DFT results

Formula  Symmetry  Theory  Density [g/cm³]  Energy above competing phases [meV/atom]  Cohesive energy [eV/atom]
Hg2AsCl2  C2/m  r2SCAN+rVV10  7.18  -5  2.03